Computed values

| Formula | Method | Ev(ZnPdF6) - Ev(Bi2MgO6) [eV] | Ec(ZnPdF6) - Ec(Bi2MgO6) [eV] |
|---|---|---|---|
| rhombohedral ZnPdF6 (01-12)/trirutile Bi2MgO6 (101) | r2SCAN+rVV10 with HSE06 band edges | -1.16 | 1.67 |